First-principles data

CdSn3Te4 in P4/mmm, #123 | GGA-PBEsol | elastic constant C33: 116.1 GPa | elastic constant C44: 13.06 GPa | VRH Poisson's ratio: 0.282 | longitudinal acoustic velocity (polycrystalline average): 3.481 km s⁻¹ | S-wave velocity of the polycrystalline material: 1.917 km s⁻¹ | θ_D from the mean sound velocity: 204.7 K
BeHg3Te4 in I-42m, #121 | r²SCAN | elastic constant C33: 58.68 GPa | elastic constant C44: 24.91 GPa | VRH Poisson's ratio: 0.319 | longitudinal acoustic velocity (polycrystalline average): 3.060 km s⁻¹ | S-wave velocity of the polycrystalline material: 1.578 km s⁻¹ | θ_D from the mean sound velocity: 166.2 K
TaPt2S3Se3 in P3m1, #156 | HSE06+D3(BJ) | elastic constant C33: 45.54 GPa | elastic constant C44: 34.34 GPa | VRH Poisson's ratio: 0.228
SrHfCu4Al2 in P-6m2, #187 | GGA-PBEsol | elastic constant C33: 94.24 GPa | elastic constant C44: 32.31 GPa | VRH Poisson's ratio: 0.267 | longitudinal acoustic velocity (polycrystalline average): 4.437 km s⁻¹ | S-wave velocity of the polycrystalline material: 2.502 km s⁻¹ | θ_D from the mean sound velocity: 320.5 K
ZnInAlSe4 in I-4, #82 | DFT-LDA | elastic constant C33: 60.93 GPa | elastic constant C44: 34.29 GPa | highest zone-center phonon frequency of the computed cell: 365.8 1/cm | VRH Poisson's ratio: 0.266 | longitudinal acoustic velocity (polycrystalline average): 3.810 km s⁻¹ | S-wave velocity of the polycrystalline material: 2.150 km s⁻¹
HfFeNiSi2 in I-4m2, #119 | optPBE-vdW | elastic constant C33: 303.3 GPa | elastic constant C44: 98.80 GPa | VRH Poisson's ratio: 0.278 | longitudinal acoustic velocity (polycrystalline average): 5.988 km s⁻¹ | S-wave velocity of the polycrystalline material: 3.319 km s⁻¹ | θ_D from the mean sound velocity: 460.3 K
NaMgBi in R-3m, #166 | GGA-PBEsol | elastic constant C33: 47.17 GPa | elastic constant C44: 15.60 GPa | VRH Poisson's ratio: 0.244 | longitudinal acoustic velocity (polycrystalline average): 3.240 km s⁻¹ | S-wave velocity of the polycrystalline material: 1.886 km s⁻¹ | θ_D from the mean sound velocity: 200.9 K
Cu2ThSb2 in P-3m1, #164 | DFT-LDA | elastic constant C33: 140.5 GPa | elastic constant C44: 2.04 GPa | VRH Poisson's ratio: 0.403
MoSi in P4/nmm, #129 | GGA-PBEsol | elastic constant C33: 420.2 GPa | elastic constant C44: 198.8 GPa | VRH Poisson's ratio: 0.229 | longitudinal acoustic velocity (polycrystalline average): 7.703 km s⁻¹ | S-wave velocity of the polycrystalline material: 4.569 km s⁻¹ | θ_D from the mean sound velocity: 628.0 K
Pt5SiP in P4/mmm, #123 | GGA-PBEsol | elastic constant C33: 335.8 GPa | elastic constant C44: 17.59 GPa | VRH Poisson's ratio: 0.438
RbNaBr2 in R-3m | BEEF-vdW | elastic constant C33: 25.92 GPa | elastic constant C44: 10.95 GPa | VRH Poisson's ratio: 0.272 | longitudinal acoustic velocity (polycrystalline average): 2.866 km s⁻¹ | S-wave velocity of the polycrystalline material: 1.604 km s⁻¹ | θ_D from the mean sound velocity: 162.0 K
MoAlB4 in P6/mmm, #191 | HSE | elastic constant C33: 455.2 GPa | elastic constant C44: 74.60 GPa | VRH Poisson's ratio: 0.266 | longitudinal acoustic velocity (polycrystalline average): 8.941 km s⁻¹ | S-wave velocity of the polycrystalline material: 5.049 km s⁻¹ | θ_D from the mean sound velocity: 818.1 K
dilanthanum triselenide (La2Se3) in R-3c, #167 | GGA-PBEsol | elastic constant C33: 51.21 GPa | elastic constant C44: 14.57 GPa | VRH Poisson's ratio: 0.382 | longitudinal acoustic velocity (polycrystalline average): 3.592 km s⁻¹ | S-wave velocity of the polycrystalline material: 1.567 km s⁻¹ | θ_D from the mean sound velocity: 165.4 K; vs experimental value: La2Se3 (Th3P4-defect structure, I-43d): Debye temperature 347 K
ordered ZrS0.5Se0.5Te in P3m1, #156 | rVV10 | elastic constant C33: 39.52 GPa | elastic constant C44: 10.43 GPa | VRH Poisson's ratio: 0.258
LaRh2Pd4 in I4/mmm, #139 | HSE | elastic constant C33: 258.8 GPa | elastic constant C44: 55.63 GPa | VRH Poisson's ratio: 0.361 | longitudinal acoustic velocity (polycrystalline average): 4.522 km s⁻¹ | S-wave velocity of the polycrystalline material: 2.111 km s⁻¹ | θ_D from the mean sound velocity: 275.4 K
ordered Mg0.5Hg0.25Zn0.25S in I-42m, #121 | GGA-PBEsol | elastic constant C33: 75.62 GPa | elastic constant C44: 28.81 GPa | VRH Poisson's ratio: 0.353 | longitudinal acoustic velocity (polycrystalline average): 4.672 km s⁻¹ | S-wave velocity of the polycrystalline material: 2.228 km s⁻¹ | θ_D from the mean sound velocity: 265.2 K
NbTa2C2 in R-3m | GGA-PBEsol | elastic constant C33: 508.1 GPa | elastic constant C44: 161.2 GPa | polarization-averaged intraband plasma energy: 5.096 eV | basal-plane Drude plasma energy ħω_p: 4.493 eV | intraband plasma frequency ω_p (E ∥ c): 6.126 eV | mean ρ_0 × λ over crystal directions: 12.85 10⁻¹⁶ Ω m²
MgSc2ZrO6 in R3, #146 | GGA-PBEsol | elastic constant C33: 239.5 GPa | elastic constant C44: 78.14 GPa | VRH Poisson's ratio: 0.299 | longitudinal acoustic velocity (polycrystalline average): 7.936 km s⁻¹ | S-wave velocity of the polycrystalline material: 4.247 km s⁻¹ | θ_D from the mean sound velocity: 625.0 K
V2MoN3 in R32 | GGA-PBEsol | elastic constant C33: 898.4 GPa | elastic constant C44: 242.3 GPa | VRH Poisson's ratio: 0.213 | longitudinal acoustic velocity (polycrystalline average): 9.805 km s⁻¹ | S-wave velocity of the polycrystalline material: 5.923 km s⁻¹ | θ_D from the mean sound velocity: 941.6 K
Pd4Te in P-42_1c, #114 | GGA-PBEsol | elastic constant C33: 166.2 GPa | elastic constant C44: 37.73 GPa | highest zone-center phonon frequency of the computed cell: 228.4 1/cm | VRH Poisson's ratio: 0.407 | longitudinal acoustic velocity (polycrystalline average): 4.236 km s⁻¹ | S-wave velocity of the polycrystalline material: 1.674 km s⁻¹
Zr2Zn2GaSn in P-6m2, #187 | GGA-PBEsol | elastic constant C33: 152.8 GPa | elastic constant C44: 84.81 GPa | polarization-averaged intraband plasma energy: 3.847 eV | basal-plane Drude plasma energy ħω_p: 2.212 eV | intraband plasma frequency ω_p (E ∥ c): 5.883 eV | mean ρ_0 × λ over crystal directions: 19.99 10⁻¹⁶ Ω m²
Sr3MgIn2 in P4/mmm, #123 | GGA-PBEsol | elastic constant C33: 33.82 GPa | elastic constant C44: 28.10 GPa | polarization-averaged intraband plasma energy: 4.321 eV | basal-plane Drude plasma energy ħω_p: 4.521 eV | intraband plasma frequency ω_p (E ∥ c): 3.891 eV | mean ρ_0 × λ over crystal directions: 16.42 10⁻¹⁶ Ω m²
Ba5Mg in P-62m, #189 | GGA-PBEsol | elastic constant C33: 20.89 GPa | elastic constant C44: 4.51 GPa | polarization-averaged intraband plasma energy: 2.112 eV | basal-plane Drude plasma energy ħω_p: 2.112 eV | intraband plasma frequency ω_p (E ∥ c): 2.111 eV | mean ρ_0 × λ over crystal directions: 29.71 10⁻¹⁶ Ω m²
AgCu2InSe4 in I-42m, #121 | GGA-PBEsol | elastic constant C33: 78.11 GPa | elastic constant C44: 16.81 GPa | VRH Poisson's ratio: 0.419